{"formula": "C4H4O4Pb", "sg": "P21/c", "xc": "r2SCAN+rVV10", "hole density of states mass [m_e]": 3.5, "effective density of valence states at 300 K [per cm³]": 1.6e+20, "distance to the next valence band [eV]": 0.00}
{"formula": "WOF₃", "sg": "C2/m, no. 12", "xc": "r2SCAN+U+rVV10", "hole density of states mass [m_e]": 7.1, "effective density of valence states at 300 K [per cm³]": 4.7e+20, "distance to the next valence band of its spin [eV]": 0.18}
{"formula": "C₁₀H₁₅CaNO₉P₂", "sg": "P-1, no. 2", "xc": "r2SCAN+rVV10", "hole density of states mass [m_e]": 11, "effective density of valence states at 300 K [per cm³]": 8.8e+20, "distance to the next valence band [eV]": 0.01}
{"formula": "Pa₂Br₅", "sg": "P2₁/m, no. 11", "xc": "r2SCAN+rVV10", "hole density of states mass [m_e]": 8.4, "effective density of valence states at 300 K [per cm³]": 6.1e+20, "distance to the next valence band of its spin [eV]": 0.04}
{"formula": "Cd₂MgCl₆", "sg": "C2/m, no. 12", "xc": "r2SCAN+rVV10", "hole density of states mass [m_e]": 7.1, "effective density of valence states at 300 K [per cm³]": 4.7e+20, "distance to the next valence band [eV]": 0.00}
{"formula": "NpGeI6", "sg": "C2/m", "xc": "r2SCAN+rVV10", "hole density of states mass [m_e]": 1.4, "effective density of valence states at 300 K [per cm³]": 4.1e+19, "distance to the next valence band of its spin [eV]": 0.26}
{"formula": "PuAuI₆", "sg": "P-1, no. 2", "xc": "r2SCAN+rVV10", "hole density of states mass [m_e]": 5.8, "effective density of valence states at 300 K [per cm³]": 3.5e+20, "distance to the next valence band of its spin [eV]": 0.00}
{"formula": "ZrSe₂S", "sg": "P2₁/m, no. 11", "xc": "r2SCAN+rVV10", "hole density of states mass [m_e]": 1.3, "effective density of valence states at 300 K [per cm³]": 3.7e+19, "distance to the next valence band [eV]": 0.19}
{"formula": "CsTi(C₂O₄)₂·5H₂O", "sg": "P2₁/m, no. 11", "xc": "r2SCAN+U+rVV10", "hole density of states mass [m_e]": 13, "effective density of valence states at 300 K [per cm³]": 1.2e+21, "distance to the next valence band of its spin [eV]": 0.00, "distance to the valence top of the other spin [eV]": 1.84}
{"formula": "NbIrSe4", "sg": "Cm", "xc": "r2SCAN+rVV10", "hole density of states mass [m_e]": 2.7, "effective density of valence states at 300 K [per cm³]": 1.1e+20, "distance to the next valence band [eV]": 0.14}
{"formula": "VOF₃ (vanadyl trifluoride)", "sg": "Pm, no. 6", "xc": "r2SCAN+rVV10", "hole density of states mass [m_e]": 6.0, "effective density of valence states at 300 K [per cm³]": 3.7e+20, "distance to the next valence band [eV]": 0.11}
{"formula": "C₉H₆DyN₃O₇", "sg": "P-1, no. 2", "xc": "r2SCAN+rVV10", "hole density of states mass [m_e]": 11, "effective density of valence states at 300 K [per cm³]": 8.6e+20, "distance to the next valence band [eV]": 0.02}